First-principles data

We ran HSE06 on YMoN3 (P21/m) and found that its enthalpy of formation is -0.95 eV/atom. We ran PET-OMAD-S+D3(BJ) (machine-learned potential) on AsScSe3 (P21/m) and found that its enthalpy of formation is -0.88 eV/atom. When Br4ICl3 (Imm2) is calculated with HSE06+D3(BJ) (remark: doubtful: it relaxed to a cell whose proportions differ from the given one's by over 8%), the directional harmonic mean hole mass ⟨1/m_h*⟩⁻¹ is 1.425 m_0, the ω_max(Γ) of the simulation cell is 296.1 cm-1 and the energy of mixing ΔE_mix (reference states: BrCl and BrI, both in space group Cmcm) is -17.46 meV atom⁻¹. We ran PBEsol on BaNiO3 (P63mc) (+2.4% uniaxial strain parallel to [1-100]) (remark: doubtful) and found that its total (electronic + ionic) dielectric constant is 28.0. When NaLi3Zr2Se6 (C2) is calculated with DD-r2SCANH, the calculated electronic band gap is 2.14 eV. When CdCu2O4Si (C2/m) is calculated with PBEsol, the calculated electronic band gap is 0.70 eV. We ran r2SCAN on CaF2N2Sr3 (R-3m) and found that its CBM effective mass is 0.40 m_0. When BOs (P-6m2) is calculated with r2SCAN, the ρ_calc is 16.19 g cm⁻³, the nearest-neighbor distance averaged over all atoms is 2.196 Å, the a-axis lattice constant is 2.883 Å, the c-axis length is 2.866 Å and the Os-site bond length averaged over the 6 nearest neighbours is 2.196 Å. Experiment gives BOs (P-6m2) a = 2.876, c = 2.871 Å (WC type). When CHf2N2Ta (I4mm) (using the Hf2ZrCN2 cell parameters) is calculated with vdW-DF-cx, the electronic DOS in a window of about ±0.2 eV centered on the Fermi energy is 0.280 states/eV per atom. We ran r2SCAN on AlNb6W (Cmmm) and found that its ρ_calc is 9.155 g cm⁻³, its nearest-neighbor distance averaged over all atoms is 2.802 Å, its a-axis lattice constant is 6.602 Å, its b-axis length is 9.215 Å, its c-axis length is 4.581 Å and its W-site bond length averaged over the 8 nearest neighbours is 2.797 Å. We ran LDA on Ge4SnTe5 (R-3m) (remark: doubtful: it includes the strain energy of another functional's geometry) and found that its enthalpy of formation is -0.10 eV/atom. We ran PBEsol on Al4ScTa (F-43m) and found that its volume is 16.4 A^3/atom.